vitreous MgSiO₃, reaction Si-O + HCl → Si-Cl + H-O of one molecule with one Si-O bond, at one 1.62 Å bond selected for low product energy, attacked Si coordinated by 4 O, leaving O by 1 Si and 2 Mg, its other bonds at 93° and 145° to the breaking bond by PBE0-D3(BJ) on r2SCAN+rVV10 geometries (remark: the same calculation in r2SCAN+rVV10 missed its lab check on reaction energies; a learned potential made the glass; other bonds change too; the search is unsure in glasses with a metal; the molecule splits at another bond first) -> overall reaction energy from the free gas molecule and guest-free glass to the product (negative if downhill) 0.10 eV
Re(0001) (clean surface), ordered monolayer of the phosphonic acid C6H7O3P (R-PO(OH)2 → RPO3H* + ½ H2, R = phenyl), molecular coverage 4.36 nm⁻², 2 per periodic cell by rev-vdW-DF2 -> average number of molecule–surface bonds 3 per molecule, avg. bond length, adsorbate O to substrate Re 2.28 Å
amorphous In-Zn oxide (In:Zn = 5:1), O atom (bonded to 4 In at 2.13 to 2.37 Å), defect-free, quenched sample 7 by HSE06 on r2SCAN geometries (remark: such values missed their lab check; a learned potential made the glass) -> NQCC C_Q for ¹⁷O 2.11 MHz
amorphous-phase Ga₂O₃, Ga atom (bonded to 4 O; 3.72 Å from the defect) at interstitial H (charge -1; as a hydroxyl; nearest metals Ga at 2.4 Å, Ga at 2.4 Å, Ga at 2.9 Å, Ga at 3.3 Å and Ga at 3.4 Å) by DFT (r2SCAN) (remark: not checked against measurements; a learned potential made the glass; metals trap two of the electrons; includes a lasting rearrangement of the glass; without the cell's charged background, about 0.2 eV higher per unit of positive charge; with the core hole its sign may differ) -> initial-state chemical shift of the Ga 1s binding energy from its mean in the defect-free film -0.23 eV, Ga 1s binding energy shift in the initial-state approximation, relative to the same atom without the defect -0.44 eV
reaction Ta(N(CH3)2)5* + H* → Ta(N(CH3)2)4* + HN(CH3)2* on N-terminated ε-TaN(10-11) by harmonic transition-state theory on RPBE//rev-vdW-DF2 (remark: the barrier may be far too high, as the path may not begin at the reactant's lowest pose; only an estimate, as no saddle converged) -> base-10 logarithm of the per-site forward rate constant in s⁻¹ at 200 °C and unit coverages -2.5, base-10 logarithm of the per-site forward rate constant in s⁻¹ at 300 °C and unit coverages 0.4, base-10 logarithm of the per-site forward rate constant in s⁻¹ at 400 °C and unit coverages 2.5, log10 of the site-normalized backward rate constant in s⁻¹ at unit coverages, 300 °C -17.8
PtSSe(S-Pt-Se)/SnS₂, halfway between AbC AbC and AbC BcA, PtSSe on top and its atoms listed from the bottom, stacking notation starts at the bottom, capitals mark anions, common in-plane lattice imposed on the layers by HSE06-D3(BJ) on r2SCAN+rVV10 geometries (remark: not checked against measurements) -> Δφ (electrostatic potential in vacuum, above minus below) 688.7 mV
ordered AlSb₀.₇₅As₀.₂₅ (#215), strontium on the aluminum site (Sr_{Al}), atomically ordered alloy by r2SCAN+rVV10 -> closest strontium–arsenic distance, charge state 0 2.86 Å, Δr(Sr) from the lattice site, q = 0 0.87 Å, closest strontium–arsenic distance, charge state -1 2.94 Å, Δr(Sr) from the lattice site, q = -1 0.70 Å
gaseous GeBrI3, name: bromotriiodogermane by G0W0@ωB97X-D3(BJ)//ωB97X-D3(BJ) (remark: not checked against measurements) -> negative of the energy of occupied level 7 relative to vacuum, counted from the highest, degenerate levels grouped 21.5 eV, negative of the energy of occupied level 8 relative to vacuum, counted from the highest, degenerate levels grouped 22.5 eV, negative of the energy of occupied level 9 relative to vacuum, counted from the highest, degenerate levels grouped 24.7 eV
otherwise clean silicon (001) surface with (2×1) terraces separated by rebonded SB steps, reaction Cl* + H* → HCl(g) (recombinative desorption) at the two atoms of the upper terrace's last dimer (Si-Cl and Ge-H), 4.73 nm² surface cell by RPBE//r2SCAN+rVV10 (remark: not checked against measurements; a bare dimer is flat rather than buckled in some state; a structure isn't fully relaxed; other bonds change too; the steps were kept buckled, though a level form with spins is lower in some methods) -> energy of reaction to the separated products 1.79 eV
(101)-oriented alpha-cristobalite SiO₂ with 4.9 Q3 Si-OH surface sites per nm², band of the C-C stretch of CH bonded to two C and Zr (the lower in wavenumber of 2 such; one mode per cell) at the reacting site after the step O-SiMe3* + ZrCp(NMe2)3 → O-Zr(C5H5)(NMe2)2* + SiMe3(NMe2) (earlier: SiMe3(NMe2) binds at O-H and loses NMe2 as HNMe2), cell area 1.6 nm² by r2SCAN+rVV10 (remark: such values missed their lab check in r2SCAN+rVV10; the product may have lower forms) -> wave number (harmonic) 1148 1/cm, harmonic wavenumber after deuteration (H → D) 1089 1/cm
reconstructed hydroxylated tetragonal SrTiO₃(001), SrO-terminated, with OH bridging two Sr and lattice OH, after adsorbing 6.6 HF per nm², 1.21 nm² surface cell by r2SCAN+rVV10 (remark: a rebuilt layer, which a real surface needn't reach) -> initial mean Bader charge on lifted surface O with 1 bonds to added H -1.41 e, mean net Bader charge after modification, lifted surface O atoms bonded to 1 added H atoms -1.26 e, mean intact O–Sr back-bond length prior to modification for a raised surface O atom that binds 1 added H 2.533 Å, O–Sr bond length following modification, averaged over the intact back bonds of raised surface O bonded to 1 added H 2.892 Å
intermediate of the gas-phase protolysis HfI4 + (CH3)2NNH2 → Hf(CH3N(CH3)NH)I3 + HI, total spin 0, its only reacting bonds being the reactant-side H-N and the product-side Hf-N by PBE0-D3(BJ)//ωB97X-D3(BJ) (remark: not checked against measurements) -> H_rel (298 K, separated reactants as zero) -13.3 kJ mol⁻¹
P-4m2 GaAlAs₂ with 6.8×10²⁰ Zn atoms/cm³ occupying 6.25% of the Ga positions, ordered-alloy model without spin-orbit coupling, periodic arrangement of neutral dopant atoms, undoped bulk r2SCAN cell dimensions by DFT (r2SCAN) (remark: not checked against measurements) -> E_F depth below E_V (undoped host in the RBA, same hole density p) 0.186 eV, g(E_F) of the undoped host in the rigid-band model at equal hole concentration 5.9e+21 per eV per cm³
HfO2 (Pca21), C on O's site, charge +2, at a 4-fold site of O, C1 symmetry, local vibrational mode: the 2nd highest of 2, an asymmetric O-C-Hf stretch by PBEsol at r2SCAN's lattice (remark: its lab check passed, but had no case like this; may lie within the host's longitudinal optical band) -> wave number within the harmonic approximation 834 1/cm
β-Si₃N₄(0001) with 6.0 NH₂ and 6.0 NH per nm² after 6.0 NH₂ per nm² were exchanged for Cl, one impact of a neutral 50 eV Ar atom, normal impact, in-plane distance from the aim point 0.08 Å for H (height 0.7 Å) and 0.49 Å for N (depth 0.1 Å), sample at 0 K, depths referenced to the topmost host atom, negative outward by r2SCAN molecular dynamics (remark: one trajectory, not a mean) -> E_kin of the projectile at 27.2 fs 20.37 eV, E_kin of the projectile at 27.7 fs 19.25 eV, E_kin of the projectile at 59.5 fs 1.07 eV, E_kin of the projectile at 132.9 fs 2.66 eV, E_kin of the projectile at 194.6 fs 3.71 eV, E_kin of the projectile at 236 fs 4.42 eV
amorphous In-Ga-Zn-O (In:Ga:Zn = 2:1:2), Zn atom (bonded to 4 O; 2.41 Å from the defect) at an O vacancy holding one H (charge +1; as H on metal; the missing O was bonded to 1 In, 1 Ga and 1 Zn; nearest metals Ga at 1.7 Å, In at 2.3 Å, Zn at 2.4 Å, In at 3.3 Å and Zn at 3.3 Å) by HSE06 on r2SCAN geometries (remark: such values missed their lab check; a learned potential made the glass) -> ⁶⁷Zn NMR quadrupolar coupling parameter C_Q 23.6 MHz